Computed values

crystal, symmetry, method, result
magnesium aluminum selenide (MgAl2Se4), "R-3m, No. 166", DD-RSH-CAM with spin-orbit coupling, offset of the lowest direct gap above the band gap calculated with DD-RSH-CAM 0.00 eV
AgTeOF5, "C2/c, No. 15", r²SCAN, E_form -1.78 eV per atom